We ran r²SCAN on Ag₆GeO₄I₂ [R3] and found that its net magnetic moment is 0.00 μB/atom. When BaGeSb [Cmcm] is calculated with r2SCAN+rVV10, the net magnetic moment is 0.00 μB/atom.